Computed values

| Formula | Space group | System | Method | Work function [eV] |
|---|---|---|---|---|
| V₃Fe (110) | Pm3̄n, No. 223 | top layer V, then Fe | r2SCAN meta-GGA | 3.92 |
| Ca₁₉In₈N₇ (100) | Fm3̄m, No. 225 | top layer In₄N, then 5 Ca | r2SCAN meta-GGA | 3.48 |